1. (11-20)-oriented FeCo2 surface [P-3m1], 7.9 Å film: DFT (PBEsol) workfunction 4.99 eV
2. YAu2In, (11-20)-oriented film, about 9 Å thick (on the ordered crystal's own axes): r2SCAN meta-GGA workfunction 4.12 eV
3. (001)-oriented Rb2HgGeSe4 surface [I-42m], 17.3 Å film: r2SCAN meta-GGA workfunction 5.35 eV
4. (100)-oriented CaNi2Ga2 surface [P4/nmm], 4.1 Å film: HISS (remark: doubtful) workfunction 2.70 eV
5. (010)-oriented Nb3CN2 surface [P21], 15.6 Å film: r2SCAN+D3(BJ) workfunction 3.49 eV
6. V2CoPd [P4/mmm], (110) surface, 3.7 Å film: MS-PBEl workfunction 4.37 eV
7. dimanganese boride (Mn2B) [Fddd], (010) slab, 3.5 Å film: r2SCAN meta-GGA workfunction 3.75 eV
8. (110)-oriented CsCl-type LaAg surface [Pm-3m], 10.6 Å film: MS0 workfunction 2.81 eV
9. (101)-oriented Al8Si surface [I4/mmm], 3.6 Å film: r2SCAN meta-GGA workfunction 4.52 eV
10. (001)-oriented Au6Ag5In surface [Immm], 12.2 Å film: HSEsol workfunction 4.55 eV
11. (100)-oriented Zr2AuAl2 surface [P4/mbm], 13.1 Å film: HSE06 hybrid DFT workfunction 3.81 eV
12. (110)-oriented LaYRhCu surface [F-43m], 9.9 Å film: DFT (PBEsol) workfunction 2.84 eV